{"formula": "4H-silicon carbide", "case": "H_C, polytype 4H, site C(k), defect charge -1, H off-site after relaxation, free-carrier scattering excluded, 1E20 defects/cm3", "xc": "r²SCAN + T-matrix and Boltzmann transport", "remark": "this method missed its lab check on dopants that give free carriers; the defect's scattering is probably a little low; rough, as a distortion around the defect is nearly unstable", "lattice thermal conductivity at 300 K (perpendicular to c) [W/(m K)]": 103, "lattice thermal conductivity at 300 K (along c) [W/(m K)]": 102}
{"formula": "alpha-gallium(III) oxide", "sg": "R-3c", "case": "Si_i, defect charge +4, conc. 1E20 cm-3, w/o free-carrier scattering, directional avg.", "xc": "HSE06 (partly with r²SCAN force constants) + T-matrix and Boltzmann transport", "remark": "the same calculation in r2SCAN missed its lab check on dopants that give free carriers; the defect's scattering is probably a little low", "lattice thermal conductivity at 300 K (with only the defect's force-constant change, as if it had no mass) [W/(m K)]": 10.7}
{"formula": "wurtzite gallium(III) nitride", "sg": "P6_3mc", "case": "Nb_Ga, defect charge +1, spin moment 1 μ_B, scattering by free carriers excluded, direction-averaged", "xc": "PBEsol (partly with r²SCAN force constants) + T-matrix and Boltzmann transport", "remark": "the same calculation in r2SCAN missed its lab check on dopants that give free carriers; the defect's scattering is probably a little low; leaves out scattering by the defect's spin or reorientation; from a small supercell, whose images affect the defect strongly; sensitive to a small gap between the defect's levels", "lattice thermal conductivity at 300 K (1e17 defects/cm³) [W/(m K)]": 224, "lattice thermal conductivity at 300 K (1e18 defects/cm³) [W/(m K)]": 218, "lattice thermal conductivity at 300 K (1e19 defects/cm³) [W/(m K)]": 187, "lattice thermal conductivity at 300 K (1e20 defects/cm³) [W/(m K)]": 104, "lattice thermal conductivity at 300 K (1e21 defects/cm³) [W/(m K)]": 33.2}
{"formula": "wurtzite aluminum nitride", "case": "Cr_i, 1 × 10^20 defects per cm^3, each with charge +3 and 3 unpaired electrons, no phonon scattering by free carriers", "xc": "PBEsol (partly with r²SCAN force constants) + T-matrix and Boltzmann transport", "remark": "the same calculation in r2SCAN missed its lab check on dopants that give free carriers; the defect's scattering is probably a little low; leaves out scattering by the defect's spin or reorientation", "lattice thermal conductivity at 300 K (perpendicular to c) [W/(m K)]": 132, "lattice thermal conductivity at 300 K (along c) [W/(m K)]": 109}